Computed values

Compound; Symmetry; System; Functional; Remark; Result
IrCa3Ba; No. 166; strontium atom occupying a barium lattice site, 1 of 7 replaced; DFT (PBEsol); -; N(E) within ~0.4 eV of E_F 0.773 states/eV per atom
In2AlN2As; P3m1; neutral N vacancy (next to 4 In), 24-atom cell; DFT (PBEsol); -; N(E) within ~0.4 eV of E_F 0.171 states/eV per atom
ZrPS; C2/m; Br substituting for S, 1 in 10; DFT-LDA; -; N(E) within ~0.4 eV of E_F 0.167 states/eV per atom
BaCuO2; P3121; neutral O interstitial, 36-atom cell; HISS; -; N(E) within ~0.4 eV of E_F 0.197 states/eV per atom
Al2Au10Sr; No. 2; palladium atom occupying a gold lattice site (next to 2 Al, 7 Au and 1 Sr), 1 of 20 replaced; MGGAC; -; N(E) within ~0.4 eV of E_F 0.256 states/eV per atom
Zr8CO3; C2/m; -; r²SCAN+SOC; -; N(E) within ~0.4 eV of E_F 0.601 states/eV per atom
Ta4CuGa; P4/mcc; neutral O interstitial, 24-atom cell; r2SCAN meta-GGA; -; N(E) within ~0.4 eV of E_F 0.608 states/eV per atom
Sn2AuSb; No. 166; neutral gold on the tin site, simulation box of 28 atoms; DFT (PBEsol); -; N(E) within ~0.4 eV of E_F 0.478 states/eV per atom
Pd4AgZn5; P4/mmm; Mg substituting for Ag, 1 in 4; DFT-LDA; -; N(E) within ~0.4 eV of E_F 0.271 states/eV per atom
Nb2Se3Te; No. 187; neutral tellurium vacancy defect, simulation box of 36 atoms; HSE06+D3(BJ); -; N(E) within ~0.4 eV of E_F 0.585 states/eV per atom
Ti5Zr2HfN8; No. 160; carbon atom occupying a nitrogen lattice site (site 3 of 8), doped with 12.5% carbon; r²SCAN+D3(BJ)-ATM; -; N(E) within ~0.4 eV of E_F 0.366 states/eV per atom
NiIr6Ru; No. 123; -; HSEsol; -; N(E) within ~0.4 eV of E_F 0.751 states/eV per atom
Ga4Nb2Ti; No. 139; vanadium atom occupying a titanium lattice site, 1 of 4 replaced; HSE12; doubtful: the cell isn't fully relaxed; "N(E) within ~0.4 eV of E_F 0.226 states/eV per atom; spin polarization around the Fermi energy 6.23 %; M_tot per cell 1.548 Bohr magnetons; largest on-site spin moment 2.782 Bohr magnetons"
SnLaO; No. 129; -; rev-vdW-DF2; -; N(E) within ~0.4 eV of E_F 0.272 states/eV per atom
TaTiBa2O6; No. 225; neutral tantalum on the titanium site, simulation box of 40 atoms; r²SCAN+SOC; doubtful; N(E) within ~0.4 eV of E_F 0.239 states/eV per atom
Nb2Ti2CN3; No. 123; neutral nitrogen on the carbon site, simulation box of 32 atoms; HSE06 hybrid DFT; -; N(E) within ~0.4 eV of E_F 0.362 states/eV per atom
In6Se3S5; No. 160; -; DFT (PBEsol); -; N(E) within ~0.4 eV of E_F 0.322 states/eV per atom
TiHf5N6; No. 10; chlorine atom occupying a nitrogen lattice site (site 4 of 4), 1 of 12 replaced; r2SCAN meta-GGA; -; N(E) within ~0.4 eV of E_F 0.326 states/eV per atom
CuNbMg14; No. 187; -; DFT (PBEsol); -; N(E) within ~0.4 eV of E_F 0.463 states/eV per atom
SnTiS2Se2; No. 8; neutral sulfur on the titanium site, simulation box of 36 atoms; DFT (PBEsol); -; N(E) within ~0.4 eV of E_F 0.261 states/eV per atom
Pd7Au; Fm-3m; Li substituting for Pd (next to 2 Au and 10 Pd), 1 in 28; HSE06 hybrid DFT; -; N(E) within ~0.4 eV of E_F 1.003 states/eV per atom
NiPd4Fe3; No. 12; ruthenium atom occupying an iron lattice site (next to 4 Fe and 8 Pd), 1 of 12 replaced; HSE06 hybrid DFT; doubtful: the cell isn't fully relaxed; "N(E) within ~0.4 eV of E_F 0.317 states/eV per atom; spin polarization around the Fermi energy -38.30 %; M_tot per cell 48.19 Bohr magnetons; largest on-site spin moment 3.621 Bohr magnetons"
CuO; No. 131; titanium atom occupying a copper lattice site, 1 of 16 replaced; r2SCAN meta-GGA; -; "N(E) within ~0.4 eV of E_F 0.244 states/eV per atom; spin polarization around the Fermi energy -32.70 %; largest on-site spin moment 0.568 Bohr magnetons"
Cu5Ni; No. 38; neutral copper vacancy defect (site 3 of 5), simulation box of 36 atoms; r²SCAN+rVV10; -; N(E) within ~0.4 eV of E_F 0.495 states/eV per atom
Cu4Ag; No. 129; -; PBEsol+SOC; -; N(E) within ~0.4 eV of E_F 0.300 states/eV per atom
HfPdCuIn; F-43m; Au substituting for Pd, 1 in 8; MS-B86bl; -; N(E) within ~0.4 eV of E_F 0.353 states/eV per atom
Rh2W; No. 141; -; SG4; -; N(E) within ~0.4 eV of E_F 0.789 states/eV per atom
Mg3La4; Cmmm; neutral La vacancy (14-fold site), 28-atom cell; DFT (PBEsol); -; N(E) within ~0.4 eV of E_F 1.306 states/eV per atom
Ir2Ba; No. 212; -; r²SCAN+SOC; -; N(E) within ~0.4 eV of E_F 0.573 states/eV per atom
GaZn2Sc3; No. 123; -; r2SCAN meta-GGA; -; N(E) within ~0.4 eV of E_F 0.643 states/eV per atom
Ag2Pd4La; No. 139; neutral silver vacancy defect, simulation box of 28 atoms; DFT (PBEsol); -; N(E) within ~0.4 eV of E_F 0.435 states/eV per atom
Sr2CaAg3; P-3m1; -; r²SCAN+SOC; -; N(E) within ~0.4 eV of E_F 0.685 states/eV per atom